Compound, Symmetry, Case, Functional, Remark, Result
sodium cadmium titanium oxide Na2CdTiO4, #82, "P-on-O substitution, sublattice concentration 1/16", DFT (r2SCAN), -, lattice constant a 5.216 Å; lattice constant c 9.139 Å; mean distance from the doped site to its nearest neighbour 2.396 Å; change in volume per atom 3.747 %
(001) ordered Zr0.5Ti0.5O2 surface, #12, film thickness 14.4 Å, DFT (PBEsol), -, ionization potential 6.28 eV
Ru3CuAl6, C2, "Mn substituting for Cu, 1 in 4", BEEF-vdW, -, density of states within about 0.4 eV of the Fermi level 0.363 states/eV per atom
(001) intermetallic Pd2Al surface, #139, film thickness 14.8 Å, r2SCAN+rVV10, -, work function 4.80 eV
LaNi2GeN, #15, "neutral Ni vacancy, cell size N_atoms = 30", DFT (PBEsol), -, density of states within about 0.4 eV of the Fermi level 0.643 states/eV per atom
magnesium boride Mg2B, #12, "(010) surface, film thickness 9.4 Å", DFT-LDA, doubtful, density of states within about 0.2 eV of the Fermi level 0.330 states/eV per atom
nickel platinum silicide Ni5Pt3Si4, #121, -, hybrid DFT (HSE06), -, volume 13.4 Å³ per atom
chromium vanadium tungsten nitride CrV2WN4, #187, -, v2-sregTM, -, density of states within about 0.4 eV of the Fermi level 0.533 states/eV per atom
(010) InAl2P2As surface, #8, film thickness 4.0 Å, DFT (r2SCAN), -, electron affinity 3.56 eV
strontium niobium oxide SrNb2O6, #162, -, MACE-MPA-0 (machine-learned potential), -, elastic constant C44 29.47 GPa; highest zone-centre vibration of the computed cell 709.9 cm⁻¹; Poisson's ratio (Hill average) 0.322; longitudinal speed of sound in a polycrystal 5.681 km/s; transverse speed of sound in a polycrystal 2.911 km/s; elastic Debye temperature 393.2 K
thallium zirconium fluoride Tl2ZrF6, #164, "(10-10) surface, film thickness 5.3 Å", AM05, -, electron affinity 1.76 eV
(100) intermetallic YPtZnAl2 surface, #107, film thickness 6.1 Å, PET-MAD-S 1.6 (machine-learned potential), -, surface energy 1.53 J/m²
ZrSeTe, #8, "2D sheet, 2 monolayers", rVV10, -, cleavage energy 0.41 J/m²
(10-10) intermetallic Y3Cu2In3 surface, #189, film thickness 12.9 Å, HSE03, -, density of states within about 0.2 eV of the Fermi level 0.723 states/eV per atom
intermetallic Ti3Ni, #123, -, DFT (PBEsol), -, density of states within about 0.4 eV of the Fermi level 1.140 states/eV per atom
(100) In4GeS3 surface, #139, film thickness 5.6 Å, hybrid DFT (HSE06), doubtful, work function 4.45 eV
intermetallic NbWCo6, #187, -, hybrid DFT (HSE06), -, density of states within about 0.4 eV of the Fermi level 0.522 states/eV per atom
Si5C3, P3m1, -, hybrid DFT (HSE06), -, density of states within about 0.4 eV of the Fermi level 0.165 states/eV per atom
zirconium copper silicide Zr2CuSi4, #63, "(001) surface, film thickness 9.2 Å", hybrid DFT (HSE06), -, density of states within about 0.2 eV of the Fermi level 0.347 states/eV per atom
magnesium yttrium selenide MgY2Se3, #139, -, PET-OMat-S (machine-learned potential), -, lowest optical phonon at the zone centre (negative if imaginary) 61.72 cm⁻¹
InGaBAs3, P1, "Cd substituting for Ga (site 2 of 2), 1 in 4", hybrid DFT (HSE06), -, theoretical widest gap near the Fermi level 0.329 eV; theoretical gap between filled and empty levels 0.000 eV
lead tin bromide Pb2SnBr6, #12, -, rVV10, -, volume 35.1 Å³ per atom
ordered PdSi0.5Ge2.5P2, #1, -, r2SCAN+D3(BJ)-ATM, -, density of states within about 0.4 eV of the Fermi level 0.112 states/eV per atom
ordered Cd0.4Hg0.4Zn0.2Se0.6S0.4, #8, -, hybrid DFT (HSE06), -, energy of mixing from Cd2Hg2ZnS5 and Cd2Hg2ZnSe5 in the Cm structure 3.655 meV/atom
ruthenium nickel silicide RuNiSi, #62, -, optB86b-vdW, doubtful: it includes the strain energy of another functional's geometry, energy of formation -0.50 eV per atom
(110) intermetallic Ti2Fe surface, #139, film thickness 10.4 Å, hybrid DFT (HSE06), -, density of states within about 0.2 eV of the Fermi level 0.463 states/eV per atom
HgZn3Se2Te2, P3m1, "Bi substituting for Se (next to 4 Zn), 1 in 8", DFT-LDA, -, theoretical gap between filled and empty levels 0.000 eV
(10-11) AlB2-type HfB2 surface, -, film thickness 19.2 Å, hybrid DFT (HSE06), -, density of states within about 0.2 eV of the Fermi level 0.126 states/eV per atom
barium palladium silver antimonide Ba2Pd3AgSb4, #115, "neutral native Ba interstitial, 30-atom supercell, elemental reference states", optB88-vdW, doubtful: it includes the strain energy of another functional's geometry, defect formation energy 4.36 eV
titanium molybdenum nitride TiMo3N4, #156, "C-on-N substitution (site 1 of 8), 12.5% C doping", MS-B86bl, -, density of states within about 0.4 eV of the Fermi level 0.386 states/eV per atom
hafnium zirconium niobium nitride HfZr3NbN5, #107, "(110) surface, film thickness 9.0 Å", optPBE-vdW, -, work function 2.66 eV
In4NP3, #38, "neutral In vacancy (next to 4 P), cell size N_atoms = 32", hybrid DFT (HSE06), doubtful, net spin moment of the cell 0.250 μB; largest spin moment on one atom 0.057 μB